First-principles data

Calculations on AlBiFe₂O₆ [R3, No. 146] (uniaxially strained by -3% along [0001]) with PBEsol yield a mean electron effective mass of 1.60 m_e.

With PBE, we obtain for Cd₃ZnSe₄ [P2₁, No. 4] (under uniaxial strain of +1.5% in the [001] direction, other dimensions fixed) a mean electron effective mass of 0.07 m_e.

Calculations on H₄ScNF₄ [I4/mcm, No. 140] with GLLB-SC yield a mean electron effective mass of 0.65 m_e.

Calculations on InGaS₂ [P6̄m2, No. 187] with PBE+D3(BJ) yield a mean electron effective mass of 0.16 m_e.

Calculations on YPdInO₄ [I4mm, No. 107] with r²SCAN yield a mean electron effective mass of 0.22 m_e.

Calculations on SrPbPI [R3m, No. 160] with GLLB-SC (remark: doubtful) yield a mean electron effective mass of 0.37 m_e.

Calculations on AlBN₂ [P3m1, No. 156] with r²SCAN yield a mean electron effective mass of 0.92 m_e.

With PBEsol, we obtain for HgTiO3 [R-3c] (+2% uniaxial strain along [1-100]) a mean electron effective mass of 0.43 m_e.

With PBE, we obtain for KLiNb₂O₆ [R3, No. 146] ((0001) plane strained biaxially by -2%) (remark: doubtful) a mean electron effective mass of 2.42 m_e.

With GLLB-SC, we obtain for Ga₃Al₂P₄As [Cm, No. 8] (under uniaxial strain of +3% in the [001] direction, other dimensions fixed) (remark: doubtful) a mean electron effective mass of 0.38 m_e.

With LDA, we obtain for CdSnO3 [C2/m] (+2% biaxial strain in the (010) plane) a mean electron effective mass of 0.11 m_e.

With PBE, we obtain for Rb₆SbPTe₈ [Amm2, No. 38] a mean electron effective mass of 0.71 m_e.

Calculations on InAl₇N₈ [P4/mmm, No. 123] ((001) plane strained biaxially by +3%) with PBEsol yield a mean electron effective mass of 0.37 m_e.

With PBEsol, we obtain for ZrPb₄Ge₅ [I4̄, No. 82] (remark: doubtful: the gap is so narrow that the bands may be inverted) a mean electron effective mass of 0.61 m_e.

With r²SCAN, we obtain for TiZrO₄ [Cmmm, No. 65] (remark: doubtful) a mean electron effective mass of 0.95 m_e.

With GFN1-xTB (tight binding), we obtain for B2NP [Cm] (+1.5% biaxial strain in the (001) plane, other dimensions held) a mean electron effective mass of 0.71 m_e.